{"formula": "orthorhombic Pt3Sn2", "sg": "Cmcm, #63", "case": "In on the Sn site (7-fold site), 1 in 12", "xc": "GGA-PBEsol", "DOS near E_F (about ±0.4 eV) [states/eV per atom]": 0.394}